Calculated properties

Q: What does TASK give for O-vacancy defect near the interface of an amorphous La2O3 film on amorphous SiO2 (a-La2O3 side, 4.9 Å from interface 2, site with 4 La nearest neighbors) (remark: one site in one model; the defect moves or rebonds away from this site; a lower structure may be missing; the same calculation in HSE06 missed its lab check)?
A: The ε(+2/+1) − E_VBM, a-La2O3 is 3.58 eV.

Q: What does r2SCAN give for O-vacancy defect near the interface of an amorphous La2O3 film on amorphous HfO2 (a-HfO2 side, 3.2 Å from interface 1, site with 4 Hf nearest neighbors) (remark: one site in one model; one charge is only metastable; the glass itself may hold the carrier; the defect moves or rebonds away from this site; not converged with the cell's size; a lower structure may be missing; the same calculation in HSE06 missed its lab check)?
A: The ε(+2/+1) − E_VBM, a-La2O3 is 3.78 eV.